DFT results

When polar orthorhombic Hf0.75Zr0.25O2 with Ge substituting for 6.25% of the cations (stress-free cell, one SQS of composition Hf23Zr7Ge2O64, uniform +P to -P reversal, polar ↔ spacer layers) is calculated with r2SCAN+rVV10, the mean travel of the anions relative to the cations is 0.481 Å and the effective charge of an anion over its travel is -1.92 e. When an O atom (bonded to 1 In and 3 Ga; 3.20 Å from the defect) at interstitial H (charge +1; as a hydroxyl; nearest metals Ga at 2.5 Å, In at 2.6 Å, Ga at 2.6 Å, Ga at 2.7 Å and In at 2.8 Å) in amorphous In-Ga-O with In:Ga = 1:5 is calculated with HSE06 on r2SCAN geometries (remark: such values missed their lab check; a learned potential made the glass), the quadrupole coupling C_Q of ¹⁷O is 5.36 MHz. When fluorine-doped 2H-MoS2 (P63/mmc) at a doping level of 3.7×10²⁰ atoms/cm³ (1% S-site substitution) (bulk, supercell with neutral dopants, fixed undoped r2SCAN+rVV10 lattice, Wyckoff site symmetry m, spin-orbit coupling omitted) is calculated with r2SCAN on r2SCAN+rVV10 geometries (remark: not checked against measurements; another form is close in energy, and other methods may prefer it), the shift of the valence band edge on doping (aligned at the host's cores) is -0.005 eV, the spectral weight kept by the valence band edge is 98 %, the share of the valence band edge on F is 0.1 %, the spin splitting of the valence band edge (minority minus majority) is 0.008 eV, the shift of the conduction band edge on doping (aligned at the host's cores) is -0.009 eV and the spectral weight kept by the conduction band edge is 89 %. We ran r2SCAN with half a core hole on an O atom (neighbours Ga at 1.83 Å (which has 4 O), In at 2.15 Å (5 O), In at 2.18 Å (5 O)) in low-density a-InGaZnO4 (ρ = 5.24 g/cm³) (sample 5, generated by quenching, no defect introduced, smeared by 1 eV, energy axis anchored to the peak position measured for ZnO) (remark: such values missed their lab check; a learned potential made the glass) and found that its onset of the O K-edge absorption (where the cross-section reaches 0.25 Mb) is 531.69 eV, its centroid of the O K-edge absorption (over 528 to 548 eV) is 538.49 eV, its peak energy of the O K-edge absorption (1st of 3 peaks) is 533.4 eV, its peak energy of the O K-edge absorption (2nd of 3 peaks) is 535.5 eV and its peak energy of the O K-edge absorption (3rd of 3 peaks) is 541.0 eV. When the reaction Ga-O-H* + GaMe3 → Ga-O-GaMe2* + CH4 (next cycle's ligand exchange; following O-H* + GaMe3 → O-GaMe2* + CH4 and then O-GaMe2* + H2O → O-GaMe(OH)* + CH4 and then O-GaMe(OH)* + H2O → O-Ga(OH)2* + CH4; the grafted Ga is bonded to one O and one OH of the surface) on α-cristobalite SiO2(101) with 4.9 single silanols per nm² (1.63 nm² cell) is calculated with transition-state theory on rev-vdW-DF2//r2SCAN+rVV10 (remark: r2SCAN+rVV10 missed its lab check on barriers; a higher saddle may lie on the way; a lower path may exist; the starting surface has a lower form), the log10 of the rate of crossing the barrier in s⁻¹ (from the gas at 1 Torr, per free site, 100 °C) is -0.3, the log10 of the rate of crossing the barrier in s⁻¹ (from the gas at 1 Torr, per free site, 200 °C) is -0.1, the log10 of the rate of crossing the barrier in s⁻¹ (from the gas at 1 Torr, per free site, 300 °C) is 0.1, the log10 of the rate of crossing the barrier in s⁻¹ (from the gas at 1 Torr, per free site, 400 °C) is 0.3, the log10 of the rate constant of crossing the barrier in s⁻¹ (from the adsorbed state, 100 °C) is 2.4 and the log10 of the rate constant of crossing the barrier in s⁻¹ (from the adsorbed state, 200 °C) is 4.8. When *Al(CH3)2Cl decomposition to *Al(CH3)Cl + *CH3 over the Al-terminated (110) facet of Al3Ti already covered by 6.4 I adatoms per nm² (in-plane cell area 1.4 nm²) is calculated with rev-vdW-DF2 (remark: this method missed its lab check on clean surfaces' barriers; the surface itself rearranges; the layer rearranges into a lower form than its reference; an adsorbed state may be short-lived; the layer has a lower arrangement that the search missed; the barrier may be too high, as the path starts above the reactants' lowest state; counts from the reactant's rearranged layer; the top may be too high, as its layer is in a higher form than the reactant's; DFT didn't follow the whole path), the activation barrier from the adsorbed reactant is 1.83 eV. When Si replacing As paired with Li at an interstitial site in gallium arsenide (charge 0, atom: Si with 4 Ga at 2.38 to 2.42 Å and 1 Li at 2.46 Å, part of the defect) is calculated with r2SCAN ΔSCF (remark: such values missed their lab check; one k-point can split like atoms by about 0.3 eV; the frozen core may make Si's shifts 10 to 20% too large), the core-level Si 2p binding-energy shift (relative to Si on Ga's site at charge +1) is -2.59 eV, the initial-state part of the Si 2p shift (relative to Si on Ga's site at charge +1) is -2.53 eV and the final-state (screening) part of the Si 2p shift (relative to Si on Ga's site at charge +1) is -0.06 eV. We ran RPBE on Mg substituting for Al at the Σ5 (310)[001] symmetric tilt grain boundary in θ-CuAl2 (boundary loaded with 1.1 solute atoms per nm²) (remark: not checked against measurements; may include another fault beside the boundary) and found that its segregation energy from the same sort of site in bulk CuAl2 (negative if bound) (most stable site) is -0.36 eV. When Be replacing N in hafnium nitride (space group Fm-3m, #225) (rich limits from the elemental reference phases or the onset of spontaneous vacancy formation, neglecting secondary compound phases) is calculated with PBEsol on r2SCAN geometries (remark: not checked against measurements), the solution energy (Hf-rich, Be from bulk Be) is 1.36 eV and the solution energy (N-rich, Be from bulk Be) is 3.25 eV. When Y on Al's site next to a vacancy of Al in wurtzite AlN (space group P63mc) (charge -2, spin 1/2, about Cs symmetry, nucleus: Al with 4 N at 1.86 to 1.92 Å, 1.86 Å from the atom with the most spin, mean of 2 alike) is calculated with DFT-HSE06 (remark: the isotropic part lacks core polarization), the principal ²⁷Al hyperfine value (smallest in size) is -26.6 MHz, the principal ²⁷Al hyperfine value (middle in size) is -29.1 MHz and the principal ²⁷Al hyperfine value (largest in size) is -29.2 MHz. We ran DFT-r2SCAN on the Cu-F complex (substitutional Cu and off-center substitutional F on two Ru sites) in ruthenium (space group P63/mmc, #194) (supercell of 96 sites, pair distance 3.19 Å, ideal sites 2.65 Å apart, no shared host neighbours, F with 3 neighbouring Ru) and found that its shortest F-Ru distance is 2.18 Å and its displacement of F off the lattice site is 0.68 Å. We ran ωB97M-V//ωB97X-D3(BJ) on the gas-phase formation of ZrF3I and SiH2FI from ZrF4 and SiH2I2 via ligand exchange (remark: not checked against measurements) and found that its activation enthalpy at 298 K (from separated reactants, singlet path) is 35.3 kJ/mol. We ran harmonic transition-state theory on rev-vdW-DF2 on the reaction Al(C2H5)(EtCp)* → Al(EtCp)* + C2H5* on Al/Ru-terminated RuAl(110) (remark: this method missed its lab check on barriers) and found that its log10 of the backward rate constant in s⁻¹ (300 °C, per site at unit coverages) is 7.7. When substitutional Sb paired with substitutional Te in silicon (total magnetization (μB): 1 for q = +2, 0 for q = +1) is calculated with HISS (remark: it has rearranged away from the named sites; the pair isn't bound at some charges), the mass-weighted displacement ΔQ between the charge states (+2/+1) is 11.77 amu^½ Å and the largest displacement of an atom between the charge states (+2/+1) is 0.84 Å. We ran HISS on O replacing As in aluminum arsenide (total magnetization (μB): 0 for q = +1, 1 for q = 0) (remark: such values missed their lab check) and found that its emission width at 0 K (electron capture at charge +1) is 0.14 eV and its emission width at 0 K (hole capture at charge 0) is 0.29 eV. We ran DFT-r2SCAN on an O atom (bonded to 1 In and 3 Zn; 3.25 Å from the defect) at an O vacancy (charge +2; the missing O was bonded to 1 In and 3 Zn; nearest metals Zn at 2.3 Å, Zn at 2.3 Å, Zn at 2.5 Å, In at 2.5 Å and Zn at 3.1 Å) in amorphous In-Zn oxide (In:Zn = 1:3) (remark: such values missed their lab check; a learned potential made the glass; includes a lasting rearrangement of the glass) and found that its quadrupole coupling C_Q of ¹⁷O is 2.23 MHz and its field-gradient asymmetry η is 0.84. When a Si atom (bonded to 3 O at 1.63 to 1.65 Å and 1 Si at 2.43 Å; 1.4 Å from the defect's centre; 4.5 Å into the amorphous SiO2 from the interface) at an O vacancy (charge 0; 5.2 Å into the amorphous SiO2 from the interface) in a stack of SiO2 over Si3N4 is calculated with PBEsol ΔSCF on HSE06 geometries (remark: atoms' shifts narrowly missed their lab check; one small model of the interface; the frozen core made Si's shifts 12% too large in test molecules; includes this model's interface dipole), the core-level Si 2p binding-energy shift (relative to the mean line inside the amorphous Si3N4 without the defect) is 0.88 eV, the initial-state part of the Si 2p shift (relative to the mean line inside the amorphous Si3N4 without the defect) is 0.35 eV and the final-state (screening) part of the Si 2p shift (relative to the mean line inside the amorphous Si3N4 without the defect) is 0.53 eV. We ran r2SCAN+rVV10 on EtOH adsorbed on bare diamond(100), with symmetric dimers (2×1) (coverage 0.99 per nm², reacted: split into C2H5O (on C) and H (on C), 1 O-H bond opened) (remark: this method missed its lab check; other products may be lower) and found that its reactive adsorption energy from the gas (negative if exothermic) is -3.58 eV. When the gas-phase ion-pair formation e⁻ + Fe(iPr-amd)2 → Fe(iPr-amd)⁺ + iPr-amd⁻ + e⁻ (iPr-amd: N,N'-diisopropylacetamidinato) is calculated with ωB97M-V//ωB97X-D3(BJ) (remark: not checked against measurements), the thermochemical threshold energy at 0 K is 8.14 eV. When S replacing P paired with the Ga vacancy in gallium phosphide (global-minimum configuration found for each charge state) is calculated with DD-r2SCAN (remark: not checked against measurements), the lowest principal value of the elastic dipole (positive if it expands the crystal) (charge -2, Fermi level at the valence band top) is -6.4 eV, the middle principal value of the elastic dipole (positive if it expands the crystal) (charge -2, Fermi level at the valence band top) is -6.4 eV and the highest principal value of the elastic dipole (positive if it expands the crystal) (charge -2, Fermi level at the valence band top) is -5.8 eV. When a Ga atom (bonded to 5 O at 1.84 to 2.05 Å) in amorphous In-Ga oxide (In:Ga = 2:1) (defect-free, quenched sample 8) is calculated with HSE06 on r2SCAN geometries (remark: such values missed their lab check; a learned potential made the glass), the quadrupole coupling C_Q of ⁷¹Ga is -11.4 MHz. We ran DFT-HSE06 on C replacing O paired with Y replacing Hf in ferroelectric orthorhombic hafnium oxide (charge 0, spin 1/2, on the O site with 4 Hf at a mean 2.18 Å, about C1 symmetry, nucleus: Hf with 7 O at 1.99 to 2.26 Å, 4.54 Å from the atom with the most spin) (remark: the electron may be partly the host's own; the isotropic part lacks core polarization) and found that its principal ¹⁷⁷Hf hyperfine value (smallest in size) is 9.05 MHz, its principal ¹⁷⁷Hf hyperfine value (middle in size) is 9.21 MHz and its principal ¹⁷⁷Hf hyperfine value (largest in size) is 11.8 MHz. When 1L H-MoTe2 on polar 1L Ga2Te3 (α-In2Se3 type) (2×2 on √3×√3 cells, rotated by 30°, the polar layer strained to fit, the polar layer's dipole towards H-MoTe2, which lies on its fourfold side) is calculated with optB86b-vdW (remark: not checked against measurements; rough, as the gap is nearly or fully closed), the valence band maximum relative to the vacuum above is -4.409 eV and the conduction band minimum relative to the vacuum above is -4.337 eV. When the recoil ejection of F from the surface of initially bare cubic TaN(100), then modified (added F: 7.8 per nm²) (kick along the outward normal to the F atom, which has 1 F-Ta bond to the surface and is outermost, 0.77 nm² cell at 0 K) is calculated with r2SCAN+rVV10 on r2SCAN geometries (remark: not checked against measurements; r2SCAN probably overstates the slab's magnetism), the frozen-atom removal energy (to take neutral F far away with every atom frozen) is 6.10 eV.